Computed values

A Cu-for-Ni substitution in full-Heusler Rh2NiSn (substitution level 1/8) was studied in r2SCAN, where its maximum local spin moment equals 1.012 μ_B. The (11-20) face of trigonal TlNiGaF6 (P312) (d_slab = 7.8 Å) was studied in r2SCAN, where its maximum local spin moment equals 1.756 μ_B. A Sb-for-Si substitution in monoclinic Cu2CdSiSe2Te2 (C2) (substitution level 1/5) was studied in HSE06, where its maximum local spin moment equals 0.129 μ_B. trigonal SrFeO6I (P312) was studied in revTPSS (remark: not the ground state), where its maximum local spin moment equals 1.062 μ_B.